Simulation summary

the tetragonal Ta2Ni3(110) surface (space group P4/nmm) was studied in DFT-r2SCAN (remark: on (110), next to Ta), where its CH4 dissociated-state energy with the fragments next to each other (r2SCAN meta-GGA) equals -1.14 eV. Within DFT-r2SCAN, the hexagonal SmPt2Zn3(10-10) surface (space group P6/mmm) (remark: on the SmZn side of (10−10), next to Sm and Zn) is found to have a CH4 dissociated-state energy with the fragments next to each other (r2SCAN meta-GGA) of -0.52 eV. The (010) surface of SiTe (space group Cmc21) was studied in DFT-r2SCAN (remark: on (010), next to Te), where its CH4 dissociated-state energy with the fragments next to each other (r2SCAN meta-GGA) equals 2.68 eV. the orthorhombic Pt4AuZn(131) surface (space group Cmmm) was studied in DFT-r2SCAN (remark: on (131), nearest to Pt), where its CH4 dissociated-state energy with the fragments next to each other (r2SCAN meta-GGA) equals 0.34 eV. Within DFT-r2SCAN, the (112) surface of MnAl3 (space group I4/mmm) (remark: on (112), C next to Al, H to Mn) is found to have a CH4 dissociated-state energy with the fragments next to each other (r2SCAN meta-GGA) of 0.71 eV. The (010) surface of Mg2TiIr3 (space group Cmmm) was studied in DFT-r2SCAN (remark: on the MgTiIr2 side of (010), next to Ir and Ti), where its CH4 dissociated-state energy with the fragments next to each other (r2SCAN meta-GGA) equals -0.81 eV. the chalcopyrite MgSiAs2(110) surface (space group I-42d) was studied in DFT-r2SCAN (remark: on (110), C next to Si, H to As), where its CH4 dissociated-state energy with the fragments next to each other (r2SCAN meta-GGA) equals -0.64 eV. the D023 HfAl3(114) surface was studied in DFT-r2SCAN (remark: on (114), next to Al and Hf), where its CH4 dissociated-state energy with the fragments next to each other (r2SCAN meta-GGA) equals -0.22 eV. Within DFT-r2SCAN, the Cu3Au-type MnPt3(111) surface (remark: on (111), C next to Mn, H to Pt) is found to have a CH4 dissociated-state energy with the fragments next to each other (r2SCAN meta-GGA) of 0.68 eV. the hexagonal HfPtAl(11-21) surface (space group P-62m) was studied in DFT-r2SCAN (remark: on the HfPt side of (11−21), next to Hf and Pt), where its CH4 dissociated-state energy with the fragments next to each other (r2SCAN meta-GGA) equals -0.38 eV. the cubic ZrTe2(100) surface (space group Fd-3m) was studied in DFT-r2SCAN (remark: on (100), nearest to Te and Zr), where its CH4 dissociated-state energy with the fragments next to each other (r2SCAN meta-GGA) equals 1.32 eV. the cubic Mg3ZnN(100) surface (space group Pm-3m) was studied in DFT-r2SCAN (remark: on the Mg2N side of (100), C next to Mg, H to N), where its CH4 dissociated-state energy with the fragments next to each other (r2SCAN meta-GGA) equals 0.12 eV.